First-principles data

Substitutional Ta on the Hf site in HfO$_2$ in Pca2$_1$, no. 29 was studied in hybrid DFT (HSE06) (remark: some electrons of Ta_Hf(-5) may be the host's own; Ta_Hf(-5) may not be converged), where its μ$_{spin}$(q = -5) equals 0 μ_B.

Substitutional Mg on the Si site paired with substitutional O on the C site in 4H-SiC was studied in hybrid DFT (HSE06), where its μ$_{spin}$(q = +1) equals 1 μ_B, its μ$_{spin}$(q = 0) equals 0 μ_B and its μ$_{spin}$(q = -1) equals 1 μ_B.

Within hybrid DFT (HSE06), substitutional O on the N site paired with a Ga-site vacancy in hexagonal GaN is found to have a μ$_{spin}$(q = -1) of 1 μ_B and a μ$_{spin}$(q = -2) of 0 μ_B.